compound  symmetry  system  functional  result
NbW2S4Te2  Cm  -  PBEsol+DMFT  largest local d moment surviving at long times in the paramagnet 0.088 μB; largest equal-time local magnetic moment of any d shell 1.686 μB; mass enhancement m*/m 1.033
monoclinic Mg4HgZnO6  No. 12  -  PBEsol  lowest zone-center optical phonon frequency (negative if imaginary) 22.81 1/cm; ε_∞ (isotropic average) 4.478; mean long-wavelength refractive index 2.116
tetragonal HfTiCu  No. 129  -  PBEsol  elastic modulus C33 180.3 GPa; elastic modulus C44 76.88 GPa; Drude plasma energy ħω_p averaged over directions 3.391 eV; intraband plasma frequency ω_p (E ∥ ab) 3.594 eV; mean ρ_0 × λ over crystal directions 16.66 10⁻¹⁶ Ω m²; basal-plane ρλ 14.87 10⁻¹⁶ Ω m²
trigonal RuCo3Ni2  No. 156  -  r2SCAN  enthalpy of formation 0.10 eV atom⁻¹
trigonal KSrBiI6  No. 149  lattice fixed to that of KCaBiI6  WC  calculated minimum direct band gap 2.682 eV
tetragonal GaAl2As2P  No. 119  -  r2SCAN  calculated VBM–CBM gap 1.73 eV
tetragonal Ca3AgMg2  No. 123  lattice fixed to that of Ca3AgIn2  r2SCAN  300 K lattice-scattering resistivity in the basal plane 10.74 μΩ-cm; phonon resistivity ρ_ph parallel to c at T = 300 K 12.51 μΩ-cm; electron-phonon coupling parameter 0.281; electronic mean free path at T = 300 K 10.97 nm
tetragonal Cd2GeSe4  No. 121  +2.4% biaxial strain parallel to (001)  r²SCAN+D3(BJ)-ATM  ε_∞ (isotropic average) 6.093; mean long-wavelength refractive index 2.468